Calculated properties

[PBEsol ΔSCF on r2SCAN+rVV10 geometries] clean GaAs(110) surface, Si atom (bonded to 4 O) of intact adsorbed Si(OEt)4, areal coverage of 0.74 per square nanometer (remark: not checked against measurements): core-level Si 2p3/2 binding-energy shift (relative to Si bonded to 4 O in gaseous Si(OEt)4) = 0.69 eV